Simulation summary

Formula, Space group, System, Functional, Remark, Result
Hf, #194, point defect Pd(i), r2SCAN meta-GGA, not checked against measurements, solution energy (against bulk Pd) 1.77 eV
Ga2O3 with an amorphous structure, -, "one N2 molecule, lowest-energy site in one cell, centered 0.77 Å from the nearest atom of the pristine glass, shortest contact N–O 2.48 Å", PBE0-D3(BJ) on r²SCAN+rVV10 geometries, not checked against measurements; a learned potential made the glass; bonds of the glass change, "solution energy (from the free gas, negative if bound) 1.01 eV"
B2 Hf1, #191, "F trapped at a vacancy of B, F coordinated by 3 Hf and 4 B, vacancy formation energy included, F referenced to F2 gas and removed B to elemental B", r2SCAN meta-GGA, not checked against measurements, solution energy (without zero-point energy) 2.73 eV; solution energy (with zero-point energy) 2.79 eV
Mo2C, Pbcn, "interstitial O, most stable site, O taken from H2O with release of H2", PBEsol on rescaled r²SCAN geometries, "not checked against measurements; the lowest interstitial has a host atom off its site, which may take a high barrier to reach; in the undisturbed crystal it would dissolve less, bind to vacancies more strongly and perhaps move faster", solution energy (without zero-point energy) 2.26 eV; solution energy (with zero-point energy from r2SCAN) 2.07 eV
interstitial Sn in amorphous TiN, -, "relaxed from the largest voids, site-averaged", PBEsol on r²SCAN geometries, "not checked against measurements; a learned potential made the glass; the glass settled further at some sites; an estimate, as the glass settled further at some sites", solution energy (against bulk Sn) 1.69 eV
RhAl, Pm-3m, Nb on Al's site, PBEsol on r²SCAN geometries, not checked against measurements, solution energy (against bulk Nb and bulk Al) 2.15 eV
Re, #194, point defect Li(Re), PBEsol on r²SCAN geometries, not checked against measurements, solution energy (against bulk Li) 1.63 eV
Zn_i in a-Si:H ([H] = 10 at.%), -, "charge 0 e, most stable site in each amorphous cell, cell-averaged", r²SCAN+rVV10 on r²SCAN geometries, not checked against measurements; a learned potential made the glass; the glass settled further in some cells, solution energy (against bulk Zn) -0.19 eV; solution energy (against a free Zn atom) -1.88 eV
an extra Mo atom in amorphous WO3, -, "charge +6, Fermi level at mid-gap, mean over cells' lowest sites", r2SCAN meta-GGA, not checked against measurements; a learned potential made the glass; the glass settled further in some cells, solution energy (against bulk Mo) -7.79 eV; solution energy (against a free Mo atom) -13.40 eV
Mo1 P1, #187, point defect Mn(i), optB86b-vdW on r²SCAN geometries, not checked against measurements, solution energy (against bulk Mn) 3.74 eV
Al, #225, point defect Cu(Al), r2SCAN meta-GGA, not checked against measurements, solution energy (against bulk Cu) -0.12 eV
extra Mo atom in amorphous SiOₓ with x = 1.75, -, "in charge state +3, EF = (E_VBM + E_CBM)/2, averaged over the most favourable site per cell", PBEsol on r²SCAN geometries, not checked against measurements; the glass is a bond-switching model, solution energy (against bulk Mo) 10.52 eV; solution energy (against a free Mo atom) 3.40 eV